Computed values

| crystal | case | method | remark | result |
|---|---|---|---|---|
| a regular Si-Si bond near the interface of SiO2 on relaxed Si0.25Ge0.75(001) | 0.7 Å into the Si0.25Ge0.75 from interface 2, total charge 0, reaction: Si-Si + H2O → Si-OH + H-Si | HISS | one path at one site in one model; the bonds that change differ from those named; not checked against measurements | ΔE_TS vs. neutral site + H2O(g) 2.23 eV; final-state energy relative to the isolated neutral site and gas-phase H2O 0.49 eV |
| a-Al2O3/a-SiO2 interface with a nearby oxygen vacancy | 6.1 Å into the amorphous SiO2 from interface 1, total charge 0, reaction: among the atoms of Si-Si + H2O, a step that breaks O-H and forms Si-H | RPBE | one path at one site in one model; a more direct path may be much lower; may include a change elsewhere in the stack; the top is that of the reactants' approach, before the bond breaks; the bond breaks after this top; not checked against measurements | ΔE_TS vs. neutral site + H2O(g) -0.01 eV |
| regular Hf-O bond in the near-interface region of HfO2 on the (001) surface of Ge | 1.8 Å into the amorphous HfO2 from interface 1, the upper (001) face of Ge against HfO2, total charge 0, reaction: among the atoms of Hf-O + H2O, a step that breaks Ge-Ge, O-Hf, O-Hf, Hf-O and O-H and forms Ge-O, Hf-O, Hf-O and O-H | HISS | one path at one site in one model; a more direct path may be much lower; an end point may not be fully relaxed; r2SCAN's zero-point terms may not suit the hybrids; not checked against measurements | ΔE_TS vs. neutral site + H2O(g) 0.94 eV |